DFT results

* Sr2ZrGeO6 (space group C2/m): DFT (PBE) electron effective mass 0.46 m_0
* HfTi3O8 (space group P2), +3% (001) biaxial strain, out-of-plane dimension fixed: DFT (PBEsol) (remark: doubtful) electron effective mass 2.69 m_0
* monoclinic HfO2 (space group P21/c), 3 GPa: DFT (PBEsol) electron effective mass 1.18 m_0
* Pb3HfTi2O9 (space group Pmm2): r2SCAN meta-GGA (remark: doubtful) electron effective mass 1.29 m_0
* Cs2PbSnCl6 (space group P4/mmm): vdW-DF-cx electron effective mass 0.24 m_0
* B6N5As (space group R32): rev-vdW-DF2 electron effective mass 0.74 m_0
* Na2O (space group Pnma), +2% uniaxial deformation along [100]: DFT-LDA electron effective mass 0.28 m_0
* Sc3AlN4 (space group P-43m), +0.75% uniaxial strain along [110]: DFT (PBEsol) electron effective mass 0.48 m_0
* Sr2MgWO6 (space group P4/mcc): DFT (PBEsol) (remark: doubtful) electron effective mass 1.36 m_0
* 3R-MoS2 (space group R3m), +1.6% uniaxial deformation along [11-20]: non-SCC DFTB+LJ (tight binding) (remark: doubtful) electron effective mass 0.86 m_0; vs experiment: MoS2 (P63/mmc): electron mass 0.85 m_e (approximate, electron-doped surface layer, density of order 1e13 cm-2, ARPES)
* GeSi3 (space group P-3m1): DFT (PBE) electron effective mass 0.30 m_0
* SnHfO3 (space group Pm-3m): LAK electron effective mass 0.28 m_0
* Sc2BiAlO6 (space group R3), applied [11-20]–[0001] shear of +2.25%: DFT (PBE) electron effective mass 0.91 m_0
* CaHfTa2O8 (space group P2): optB88-vdW (remark: doubtful) electron effective mass 1.62 m_0
* Ba2ZnWO6 (space group Fm-3m), -2.4% uniaxial strain along [110]: GLLB-SC (remark: doubtful) electron effective mass 2.04 m_0
* MgZnO2 (space group Cm): GLLB-SC electron effective mass 0.35 m_0